DFT results

We ran vdW-DF2 on neutral V_Hf in trigonal Hf₃S₅Te (P31m, no. 157) (54-atom supercell, elemental reference states) (remark: doubtful: it includes the strain energy of another functional's geometry) and found that its formation energy E_f is 5.93 eV.

We ran DFT (PBEsol) on NiPtPd4Tl2 (Cmmm) and found that its V/N is 15.8 Å^3/atom.

When a neutral H interstitial in MnGa4Al (I4/mcm) (24-atom cell, from the pure elements) is calculated with SevenNet-0 (machine-learned potential), the formation energy E_f is 0.53 eV.

We ran DFT (r2SCAN) on S substituting for Te (site 5 of 7) in Cd4Hg3Te7 (C2) (1 in 14) and found that its energy of substitution is -0.31 eV.